ordered Hf0.5Zr0.5O2 [Pc], defect pair of an oxygen vacancy and substitutional gallium on the hafnium site, O site, 2 Hf + 1 Zr neighbours at a mean 2.11 Å, net moment 1 μB at charge -2 and 0 μB at charge -3 by DD-r2SCAN (remark: it has rearranged away from the named sites; the host also self-traps holes; such values missed their lab check) -> emission width at 0 K (hole capture at charge -3) 0.46 eV
sapphire (alumina), substitutional copper on the aluminum site, net magnetization 1 μB (q = +1), 2 μB (q = 0) by HISS (remark: such values missed their lab check) -> emission width at 0 K (electron capture at charge +1) 0.72 eV
tetragonal SrTiO3 [I4/mcm], vacancy of Ti, net spin 0 μB at charge 0 and 1 μB at charge -1, in a metastable form at charge 0 by HISS (remark: a lower electronic state was found; one charge is never the lowest (negative U); depends on the cell's size; may include a distortion of the host itself; such values missed their lab check) -> emission width at 0 K (electron capture at charge 0) 0.55 eV
gallium arsenide (GaAs), substitutional copper on the gallium site, net magnetization 1 μB (q = -1), 0 μB (q = -2) by DD-r2SCAN (remark: such values missed their lab check) -> emission width at 0 K (electron capture at charge -1) 0.10 eV, emission width at 0 K (hole capture at charge -2) 0.09 eV
monoclinic zirconia, substitutional strontium on the zirconium site, net magnetization 1 μB (q = +1), 0 μB (q = 0) by HISS (remark: the same atoms are lower as another defect; such values missed their lab check) -> emission width at 0 K (electron capture at charge +1) 0.61 eV
aluminum nitride (AlN), substitutional osmium on the aluminum site, net magnetization 2 μB (q = +3), 1 μB (q = +2) by r²SCAN (remark: such values missed their lab check) -> emission width at 0 K (electron capture at charge +3) 0.45 eV
wurtzite GaN [P63mc], Ca on Ga's site next to P on N's site, net spin 1 μB at charge +2 and 0 μB at charge +1, in a metastable form at charge +2 by HSE (remark: it has rearranged away from the named sites; one charge is never the lowest (negative U); such values missed their lab check) -> emission width at 0 K (electron capture at charge +2) 0.45 eV
zinc-blende Si0.5Ge0.5, defect pair of a silicon vacancy and substitutional antimony on the silicon site, ordered alloy, total magnetic moment 0 μB for q = +1 and 1 μB for q = 0 by HISS (remark: the same atoms are lower as another defect; a lower electronic state was found; the spin is unsure; such values missed their lab check) -> emission width at 0 K (electron capture at charge +1) 0.10 eV, emission width at 0 K (hole capture at charge 0) 0.09 eV
aluminum arsenide (AlAs), substitutional oxygen on the arsenic site, net magnetization 0 μB (q = +1), 1 μB (q = 0) by HISS (remark: such values missed their lab check) -> emission width at 0 K (electron capture at charge +1) 0.14 eV, emission width at 0 K (hole capture at charge 0) 0.29 eV
monoclinic hafnium oxide [P2_1/c], defect pair of copper in an interstitial position and substitutional lanthanum on the hafnium site, net magnetization 0 μB (q = +2), 1 μB (q = +1), metastable geometry for q = +1 by HSE (remark: such values missed their lab check) -> emission width at 0 K (electron capture at charge +2) 0.58 eV
cubic carbon (C) [Fd-3m], substitutional sodium atom, net magnetization 0 μB (q = +1), 1 μB (q = 0), metastable geometry for q = 0 by HSE (remark: the spin is unsure; may be a broken-symmetry spin state; such values missed their lab check) -> emission width at 0 K (electron capture at charge +1) 0.13 eV, emission width at 0 K (hole capture at charge 0) 0.18 eV
beta-gallium oxide, substitutional rhenium on the gallium site, 6-fold O-coordinated Ga site, mean distance 2.00 Å, total magnetic moment 1 μB for q = +3 and 2 μB for q = +2 by r²SCAN (remark: such values missed their lab check) -> emission width at 0 K (electron capture at charge +3) 0.49 eV
4H-silicon carbide, defect pair of a carbon vacancy and substitutional nitrogen on the carbon site, hexagonal and quasi-cubic C sites, net spin 0 μB at charge +1 and 1 μB at charge 0, metastable configuration at charge +1 by r²SCAN (remark: such values missed their lab check) -> emission width at 0 K (electron capture at charge +1) 0.39 eV, emission width at 0 K (hole capture at charge 0) 0.37 eV
cubic boron nitride, substitutional iron on the boron site, net magnetization 5 μB (q = 0), 4 μB (q = -1) by DD-r2SCAN (remark: such values missed their lab check) -> emission width at 0 K (electron capture at charge 0) 0.57 eV, emission width at 0 K (hole capture at charge -1) 0.56 eV
alpha-quartz silica, defect pair of substitutional tin on the silicon site and substitutional fluorine on the oxygen site, net magnetization 0 μB (q = +1), 1 μB (q = 0), metastable geometry for q = +1 by r²SCAN (remark: it has rearranged away from the named sites; such values missed their lab check) -> emission width at 0 K (electron capture at charge +1) 0.55 eV, emission width at 0 K (hole capture at charge 0) 0.55 eV
silicon (Si), defect pair of a substitutional platinum atom and a substitutional bismuth atom, net magnetization 1 μB (q = 0), 0 μB (q = -1), metastable geometry for q = -1 by DD-r2SCAN (remark: the spin is unsure; such values missed their lab check) -> emission width at 0 K (electron capture at charge 0) 0.08 eV, emission width at 0 K (hole capture at charge -1) 0.08 eV
hexagonal La2O3 [P-3m1], Ge on La's site, net spin 1 μB at charge 0 and 0 μB at charge -1, in a metastable form at charge 0 by r²SCAN (remark: one charge is never the lowest (negative U); such values missed their lab check) -> emission width at 0 K (electron capture at charge 0) 0.52 eV
magnesium oxide (MgO), substitutional mercury on the magnesium site, net magnetization 2 μB (q = +2), 1 μB (q = +1) by HISS (remark: such values missed their lab check) -> emission width at 0 K (electron capture at charge +2) 0.69 eV
bixbyite In2O3 [Ia-3], Ag on In's site, on the In site with 6 O neighbours at a mean 2.19 Å, net spin 0 μB at charge 0 and 1 μB at charge -1 by r²SCAN (remark: the host also self-traps holes; such values missed their lab check) -> emission width at 0 K (hole capture at charge -1) 0.42 eV
germanium (Ge), defect pair of a substitutional aluminum atom and a substitutional aluminum atom, net magnetization 0 μB (q = 0), 1 μB (q = -1) by HISS (remark: a lower electronic state was found; the pair isn't bound at some charges; such values missed their lab check) -> emission width at 0 K (electron capture at charge 0) 0.22 eV
cubic Y2O3 [Ia-3], Zn on Y's site, on the Y site with 6 O neighbours at a mean 2.28 Å, net spin 0 μB at charge -1 and 1 μB at charge -2 by HISS (remark: it has rearranged away from the named sites; one charge is never the lowest (negative U); one vibration describes it poorly; the host also self-traps holes; such values missed their lab check) -> emission width at 0 K (hole capture at charge -2) 0.55 eV
zinc-blende InP [F-43m], Ag on In's site, net spin 1 μB at charge -1 and 0 μB at charge -2 by r²SCAN (remark: such values missed their lab check) -> emission width at 0 K (electron capture at charge -1) 0.11 eV, emission width at 0 K (hole capture at charge -2) 0.10 eV
zircon-type hafnium silicate, substitutional nitrogen on the oxygen site, net magnetization 1 μB (q = +2), 0 μB (q = +1), metastable geometry for q = +1 by DD-r2SCAN (remark: one charge is never the lowest (negative U); the same atoms are lower as another defect; such values missed their lab check) -> emission width at 0 K (electron capture at charge +2) 0.64 eV, emission width at 0 K (hole capture at charge +1) 0.62 eV
argutite (germanium dioxide), substitutional mercury on the germanium site, net magnetization 0 μB (q = +2), 1 μB (q = +1) by HSE (remark: such values missed their lab check) -> emission width at 0 K (electron capture at charge +2) 0.62 eV